Calculated properties

oxygen vacancy with an added hydrogen atom near the interface of HfO2 deposited on GaN(0001), 0.8 Å deep in a-HfO2 on Ga-face GaN (0001), interface 1 / r²SCAN (remark: one site in one model; includes a wider rearrangement of the stack; a lower structure may be missing; not checked against measurements) / H binding energy (positive if bound) relative to interstitial H 4.6 Å into amorphous HfO2, Fermi level at mid-gap of GaN 0.19 eV